## SiH3 adsorbed on Co/Si-terminated CoSi(100) precovered with 1.3 iPr-amd per nm², 1.56 nm² cell, iPr-amd: N,N'-diisopropylacetamidinate
rev-vdW-DF2 results
d(Si_ads–Co_surf), shortest: 2.28 angstrom
shortest Si-Si bond length at the adsorbate/surface interface: 2.76 angstrom
d(H_ads–Co_surf), shortest: 1.58 angstrom
largest Si-H bond length inside the adsorbate: 1.75 angstrom

## amorphous ternary oxide containing indium and zinc in a mole ratio of 2 to 1, O atom (bonded to 3 In and 1 Zn; 3.33 Å from the defect) at an O vacancy holding one H (charge -1; as H on metal; the missing O was bonded to 4 In; nearest metals In at 2.0 Å, In at 2.2 Å, In at 2.3 Å, In at 2.6 Å and Zn at 3.5 Å)
LAK on r2SCAN geometries results
remark: such values missed their lab check; a learned potential made the glass; it may ionize in a larger cell; metals trap two of the electrons, and in HSE06 such forms are almost never as stable as charge +1
C_Q(¹⁷O): 1.08 MHz

## WSi2 in I4/mmm, at stoichiometry
PBEsol + transition-state theory with r2SCAN vibrations results
remark: the same calculation in r2SCAN missed its lab check on diffusion in compounds; may not be converged with the cell's size; a lower path may exist
Ea(Df.u., ⊥ c, 300 °C) for net transport of whole formula units, non-tracer: 6.35 eV
common logarithm of the basal-plane net-transport diffusivity (not the tracer value) of whole formula units in cm²/s at 100 °C: -84.4
common logarithm of the basal-plane net-transport diffusivity (not the tracer value) of whole formula units in cm²/s at 300 °C: -54.5
common logarithm of the basal-plane net-transport diffusivity (not the tracer value) of whole formula units in cm²/s at 400 °C: -46.2

## bare Pt(111), Cl atom (in Cl4W; bonded to W; one of 3 alike) of the adsorbed product of the step WCl5 → WCl4* + Cl*, coverage 0.94 per nm²
r2SCAN ΔSCF on r2SCAN+rVV10 geometries results
remark: its lab check passed, but had no case like this; the program warned about the relaxation's electronic state; the product may have lower forms
BE(Cl 2p3/2) relative to the Fermi edge with single-line experimental calibration: 198.01 eV

## H-covered Si(100)-p(2×1) with all dimers doubly occupied (one H per dimer Si), C atom (in C9H17N2Zr; bonded to 3 H and N; one of 4 alike) of the adsorbed product of the step Si-H* + ZrCp(NMe2)3 → Si-Zr(C5H5)(NMe2)2* + HNMe2, θ = 0.85 nm⁻²
r2SCAN ΔSCF on r2SCAN+rVV10 geometries results
remark: not checked against measurements; the product may have lower forms
C 1s core-level shift (CLS) referenced to C with 3 H and one N as bonded neighbors in an isolated ZrCp(NMe2)3 molecule: -0.25 eV
initial-state part of the C 1s shift (relative to C bonded to 3 H and N in gaseous ZrCp(NMe2)3): 0.97 eV
final-state (screening) part of the C 1s shift relative to C bonded to 3 H and N in gaseous ZrCp(NMe2)3: -1.22 eV

## HfS2 (P-3m1) with 5.56% As substitution for S (1.7×10²¹ cm⁻³), bulk layered compound, periodic impurities in the neutral charge state, lattice vectors from r2SCAN+rVV10 before doping, SOC off
HSE06 on r2SCAN+rVV10 geometries results
remark: not checked against measurements; the valence band edge is ill-defined
theoretical first moment of the minority-spin As p-derived in-gap band, measured from the VBM: 0.87 eV
theoretical bottom of the As p in-gap level in the minority-spin channel, referenced to the valence band maximum: 0.72 eV
theoretical top of the minority-spin As p level in the gap above the valence band edge: 0.93 eV
occupancy of the minority-spin As p-like gap state: 0.0 %
fraction on the arsenic atom of the minority-spin As p level in the gap: 34 %

## ferroelectric o-phase (Pca21) Hf0.5Zr0.5O2 (001) layer between two grounded W (110) contacts, 8 cation monolayers, chemically ordered alloy, epitaxially strained bcc W, ideal abrupt monodomain, nonpolar reference cubic fluorite, Ta substituted for the electrode metal in the plane next to the film at the top interface, P pointing into the top interface
r2SCAN+rVV10 results
remark: the same calculation in HSE06 missed its lab check
electron Schottky barrier height with polarization pointing away from the interface: 1.50 eV
electron SBH at the interface on the head side of the polarization vector: 1.41 eV
hole barrier Φh at the interface with negative bound polarization charge: 3.11 eV
p-type SBH (polarization into the interface): 3.20 eV

## interstitial O near the interface of amorphous Al2O3 on amorphous In3GaZn2O8, 7.3 Å into the amorphous In3GaZn2O8 from interface 2, bonded to 1 In + 1 O + 1 Zn at charge +2, bonded to 2 In + 2 Zn at charge -2
TASK results
remark: one site in one model; shallow levels aren't counted
lowest-formation-energy charge state with the Fermi level at the valence band edge of amorphous In3GaZn2O8: 1 e
stable charge state with the Fermi level at the conduction band minimum of a-In3GaZn2O8: -2 e

## zircon (ZrSiO4), F(O)-Va(Zr), q = -3
r²SCAN results
remark: such values missed their lab check
initial-state ΔBE(O 1s) vs. defect-free crystal (single atom at r = 2.4 Å from defect center): -1.49 eV
initial-state ΔEB(O 1s) w.r.t. perfect crystal (avg. of 2 atoms at r = 2.5 Å from defect center, lower-valued of 2 site types at this r): -2.02 eV
initial-state O 1s core-level binding energy shift relative to the pristine crystal, averaged over 2 atoms at 2.5 Å from the defect center (higher value of 2 inequivalent site types at that distance): -1.77 eV
initial-state ΔBE(O 1s) vs. defect-free crystal (single atom at r = 3.2 Å from defect center): -2.04 eV
initial-state chemical shift of the O 1s binding energy with respect to the defect-free host, averaged over 2 atoms located 3.3 Å from the center of the defect: -0.55 eV
initial-state ΔBE(O 1s) vs. defect-free crystal (single atom at r = 3.4 Å from defect center): -1.78 eV

## zinc-blende GaAs in F-43m, Ta on Ga's site, charge +1, 1 unpaired electron, no free-carrier scattering, 1e20 defects/cm³
HSE06 (partly with r2SCAN force constants) + T-matrix and Boltzmann transport results
remark: the same calculation in r2SCAN missed its lab check on dopants that give free carriers; leaves out scattering by the defect's spin or reorientation; from a small supercell, whose images affect the defect strongly; rough, as its distortion may be an artifact of one k-point; the force constants are rough
average mass-only phonon-defect scattering rate at 0.5 THz: 0.029 ns⁻¹
average mass-only phonon-defect scattering rate at 1 THz: 0.74 ns⁻¹
average mass-only phonon-defect scattering rate at 1.5 THz: 12 ns⁻¹
average mass-only phonon-defect scattering rate at 2 THz: 64 ns⁻¹
average mass-only phonon-defect scattering rate at 3 THz: 23 ns⁻¹
average mass-only phonon-defect scattering rate at 4 THz: 6.7 ns⁻¹

## amorphous In-Ga-Zn oxide (In:Ga:Zn = 3:1:2), O atom (bonded to 1 In and 2 Ga; 3.63 Å from the defect) at two interstitial H from a split H2 (charge 0; as one H on metal and a hydroxyl; the metals nearest to either H are Zn at 1.6 Å, Zn at 1.9 Å, Ga at 2.3 Å, Zn at 2.5 Å and In at 2.7 Å)
r²SCAN results
remark: such values missed their lab check; a learned potential made the glass; includes a lasting rearrangement of the glass
C_Q(¹⁷O): 5.62 MHz
quadrupole asymmetry parameter η: 0.35

## solid Ag(C8H23Si3)(C11H20N2) (C8H23Si3 has SMILES CC[Si-]([Si](C)(C)C)[Si](C)(C)C, C11H20N2 has SMILES CC(C)(C)n1[c-][n+](C(C)(C)C)cc1), molecular crystal, SG P-1, 2 f.u./primitive cell
PBE0-D4//rev-vdW-DF2 results
remark: the same calculation in rev-vdW-DF2 missed its lab check on differences between like compounds; melting and decomposition are ignored; this method overstates metal-organics' vapor pressures, on average over tenfold; a very soft mode may overstate the entropy and pressure
log10 of the vapor pressure in Pa at 150 °C: 3.0
log10 of the vapor pressure in Pa at 200 °C: 4.7
log10 of the vapor pressure in Pa at 250 °C: 6.1

## α-cristobalite SiO2(101) surface with 4.9 single silanols/nm², etch step (*O)3SiF + HF(g) + H2O(g) → (*O)2SiF2 + *OH + H2O(g) (HF breaking the Si-O back bond, with H2O as the proton's relay; biaxially strained by -2%), in-plane cell area of 1.57 nm²
r2SCAN+rVV10 results
remark: not checked against measurements
energy of co-adsorption of both molecules prior to reaction (exothermic negative): -1.35 eV
ΔE (separated reactants → separated products): 0.21 eV
ΔE on going from isolated reactants to isolated products at the preferred site among those tested: -0.49 eV
reaction energy from separated reactants to adsorbed products: -0.51 eV

## LaLuO3 with the perovskite structure, film with +2% biaxial strain in the (111) plane, P21/c symmetry, pseudocubic frame with a ≤ b ≤ c, single-domain state at constant strain and 0 K
r2SCAN+rVV10 with PBEsol's Born charges and ε∞ results
remark: not checked against measurements
smallest eigenvalue of the static dielectric tensor: 26.8
middle eigenvalue of ε_static: 29.9
largest principal zero-frequency dielectric constant: 34.8

## 2H-MoSe2:P (P63/mmc, [P] = 5.0×10²⁰ cm⁻³, 1.56% of Se sites), bulk layered compound, periodic impurities in the neutral charge state, lattice vectors from r2SCAN+rVV10 before doping, SOC off
r2SCAN on r2SCAN+rVV10 geometries results
remark: not checked against measurements
change on doping of the conduction-band valley energy at 0.25 from K to H relative to EC: -0.015 eV

## cubic diamond (C), As(C)-C(i), Cs-symmetric defect, net charge -1
r²SCAN results
remark: the defect has a further local mode, which wasn't calculated
average C–C bond length over 3 bonds to the defect C: 1.359 angstrom
net spin magnetic moment: 0 μB

## ordered Hf0.5Zr0.5O2 in Pc, W(Hf)-Va(Zr), polar orthorhombic phase, Hf and Zr in alternate (001) planes, charge -1, spin 1/2, about C1 symmetry, nucleus: Zr with 7 O at 2.04 to 2.31 Å, 3.22 Å from the atom with the most spin
PBEsol on HSE06 geometries results
remark: this charge is never the stable one; the isotropic part is numerically unsure by about 3 MHz; the isotropic part lacks core polarization
⁹¹Zr isotropic hyperfine coupling constant: 2.35 MHz

## amorphous InGaZnO4 of low density (5.53 g/cm³), In atom (with a share of the trapped electrons; neighbours O at 2.11, 2.17, 2.21 and 2.54 Å; nearest metal Zn at 2.73 Å; 1.75 Å from the defect) at an O vacancy with one H 3.2 Å away (charge -1; as H on metal; the missing O was bonded to 3 In and 1 Ga; the metals nearest to the vacant site are Zn at 1.4 Å, In at 1.8 Å, In at 2.3 Å, Ga at 3.0 Å and Ga at 3.5 Å)
HSE06 on r2SCAN geometries results
remark: such values missed their lab check, which had only other elements; a learned potential made the glass; metals trap two of the electrons, and in HSE06 such forms are almost never as stable as charge +1; includes a lasting rearrangement of the glass
indium-115 quadrupolar coupling C_Q: -306 MHz
quadrupole asymmetry parameter η: 0.31

## the reaction CCHCHCHCO* → CHCHCHC* + CO* on Rh(100)
harmonic transition-state theory on rev-vdW-DF2 results
remark: this method missed its lab check on barriers
log10(kf/s⁻¹) at 200 °C: 9.7
log10(kf/s⁻¹) at 300 °C: 10.4
log10(kf/s⁻¹) at 400 °C: 10.9
log10 of the reverse rate constant in s⁻¹ at 300 °C, per site at unit coverages: 2.8

## bare cubic TaN(100), distorted, I atom (in I2Si; bonded to Si, and to Ta of the surface; one of 2 alike) of reacted SiI4 (split into I2Si (on Ta) and 2 × I (on Ta)), coverage 0.65 per nm²
RPBE ΔSCF on r2SCAN+rVV10 geometries results
remark: its lab check passed, but had no case like this; the thin slab distorts; the surface is metastable, as it has a lower form; the slab is probably too thin, so it may be 0.4 eV off; other products may be lower
BE(I 3d5/2) relative to the Fermi edge with single-line experimental calibration: 619.75 eV

## bare W(110), band of the bend of CH bonded to two C and two W (mixed with the C-C stretch of CH bonded to two C and W; one mode per cell) at the reacting site after the step aniline → NHPh* + H* (aniline dissociates at a bond to H), 1.1 nm² cell
GGA-PBEsol results
remark: such values missed their lab check in r2SCAN+rVV10; the product may have lower forms
band position (harmonic approximation): 825 1/cm

## vacant O site near the boundary between non-crystalline HfO2 and non-crystalline Al2O3, 0.1 Å into the amorphous Al2O3 from interface 1, total charge 0, reaction: the O vacancy + H2 → 2 H on its cations
HSE results
remark: one path at one site in one model; the vacancy has moved by the start; more than one step, with one saddle converged; a lower spin state wasn't relaxed; not checked against measurements
ETS − EIS: 0.96 eV

## sapphire (Al2O3), interstitial Pd diffusion, path: the lowest for long-range travel, charge +2
HSE results
remark: a change of spin could lower the barrier; the supercell may bias an open shell's anisotropy; not checked against measurements
strain derivative of the migration barrier for biaxial strain in the (001) plane (tensile positive): -30 meV/%
minimum strain derivative of the migration barrier over orientations, uniaxial stress along [100] (tensile strain positive): -108 meV/%
(∂Em/∂ε)_max over orientations, uniaxial stress along [100], tension positive: 69 meV/%

## periclase (MgO), Ga(Mg)-Sc(Mg), ground-state structure at each charge state q
HSE results
remark: not checked against measurements
relaxation volume in charge state 0: 15.1 Å^3
lowest (most negative or least positive) strain derivative of the formation energy among defect orientations, (001) biaxial tension, q = 0: -215 meV/%
maximum dE_f/dε over defect orientations for biaxial tensile strain in the (001) plane, charge state 0: -210 meV/%
lowest slope of formation energy vs. tensile strain among defect orientations, uniaxial stress along [110], charge 0: -145 meV/%
rate of change of the formation energy with uniaxial-stress tensile strain along [110], q = 0, highest value over orientations: -55 meV/%

## oxygen vacancy (V_O) in the vicinity of the HfSiO4/Si(001) interface, within the amorphous HfSiO4 layer, 7.1 Å from its boundary with the upper (001) face of Si (interface 1), 2 Hf and 1 Si in the site's first coordination shell
HSE results
remark: one site in one model; a nearby site is lower; a lower state of another sort isn't counted; not converged with the cell's size; a lower structure may be missing; this method missed its lab check
(+2/0) charge transition level above the Si VBM: 1.02 eV
energy from the +2/0 defect level up to the conduction band minimum of silicon: 0.10 eV
E(+2/0) − EV, with EV of amorphous HfSiO4: 3.96 eV
EC − Et (+2/0, a-HfSiO4): 1.94 eV

## cation-codoped polar orthorhombic Hf0.5Zr0.5O2 containing Sr (6.25% of cation sites) and Ta (12.5% of cation sites), fully relaxed, single Hf13Zr13Ta4Sr2O64 SQS
r2SCAN+rVV10 results
cell volume per cation: 33.93 Å^3
average polar distortion amplitude per anion, measured from the fluorite positions: 0.257 angstrom

## (2×1) Ge(100) with one hydrogen atom chemisorbed on each atom of the surface dimers, etch step Br2(g) → Br (held as an anion, near the surface but with no covalent bond to it) + Br (on a further Ge and a further Ge), with the surface's Ge-Ge parted (the first reaction of Br2 near the Ge-Ge back bond of (*Ge)2GeBr2; once the site has reacted with 1 HBr), in-plane cell area of 1.28 nm²
RPBE//r2SCAN+rVV10 results
remark: r2SCAN+rVV10 missed its lab check on barriers; another bond may react more easily
activation energy from the adsorbed state: 0.50 eV
transition-state energy relative to the separated reactants: 0.60 eV
activation energy of the reverse reaction: 0.18 eV
overall forward barrier (maximum energy rise between any two states in reaction order): 0.60 eV

## otherwise adsorbate-free InN(11-20) surface, reaction H2(g) + C2H5* → H* + C2H6(g) (exchange with a surface group; the molecule's H atom bonds to the surface group's C atom, and the rest of the molecule stays on the surface) at a surface In atom, neighbouring N atom carrying H, lateral cell area 1.40 nm²
RPBE//r2SCAN+rVV10 results
remark: not checked against measurements
binding energy before reaction (negative if bound): 0.07 eV
ΔE_rxn from the separated reactants to the separated products: -0.50 eV
reaction energy from separated reactants to adsorbed products, before desorption: -0.25 eV
product desorption energy: -0.24 eV

## InGaZnO4 in the R3m structure with 11.1% V occupancy of the Zn positions (dopant density 1.4×10²¹ cm⁻³), ordered uncharged dopants in a crystal with separate gallium and zinc layers, r2SCAN-optimized lattice of the undoped material, spin-orbit effects ignored
TASK on r2SCAN geometries results
remark: the same calculation in HSE06 missed its lab check
theoretical dopant-induced band-gap change ΔEg between host-derived band edges: 0.163 eV

## NiSi2 in Fm-3m, Sb(Si), element-rich limits at μi = μi(pure element) or where a vacancy formation energy reaches zero, other compounds neglected
PBEsol on r2SCAN geometries results
remark: not checked against measurements
Sb impurity formation energy in the Ni-rich limit, referenced to bulk Sb: 1.26 eV
Sb impurity formation energy in the Si-rich limit, referenced to bulk Sb: 1.94 eV

## amorphous ternary oxide containing indium and gallium in a mole ratio of 2 to 1, In atom (bonded to 5 O; 3.11 Å from the defect) at interstitial H (charge +1; as a hydroxyl; nearest metals In at 2.5 Å, In at 2.6 Å, In at 2.8 Å, Ga at 2.8 Å and In at 3.1 Å)
r²SCAN results
remark: such values missed their lab check, which had only other elements; a learned potential made the glass
indium-115 quadrupolar coupling C_Q: -323 MHz
quadrupole asymmetry parameter η: 0.79

## amorphous ternary oxide containing gallium and zinc in a mole ratio of 1 to 5, H on metal at an O vacancy holding one H (charge +1)
LAK on r2SCAN geometries results
remark: such values missed their lab check, which had only other elements; a learned potential made the glass; some sites include a lasting rearrangement of the glass
average absolute value of C_Q(²H) across 22 sites: 0.063 MHz
magnitude of the ²H NQCC C_Q, lowest of 22 sites: 0.037 MHz
max abs(C_Q) for ²H over 22 sites: 0.096 MHz
1σ dispersion in the magnitude of C_Q (e²qQ/h) for ²H over 22 sites: 0.016 MHz
size of the quadrupole coupling C_Q of ²H, mean over the 8 sites where it's bonded to 1 Ga and 1 Zn: 0.076 MHz
size of the quadrupole coupling C_Q of ²H, mean over the 8 sites where it's bonded to 2 Zn: 0.061 MHz